{"formula": "CaMg₂NSb", "sg": "No. 123", "xc": "DFT-PBEsol", "softest optical mode frequency at q = 0 (negative if unstable) [cm-1]": 80.05}
{"formula": "InGa₅Al₂Sb₈", "sg": "No. 160", "xc": "DFT-r2SCAN", "V/N [Å³ per atom]": 29.8}